Computed values

With r2SCAN+rVV10, we obtain for the etch step (*Si)2(*SiH)SiI + I2(g) → (*Si)(*SiH)SiI2 + *SiI (I2 breaking the Si-Si back bond) on Si(100)-(2×1), with one H on each dimer atom (1.18 nm² cell) a d(Si–I), shorter of the two new bonds, product of 2.57 Å and a length of the new Si-I bond in the product, longer of two of 2.58 Å.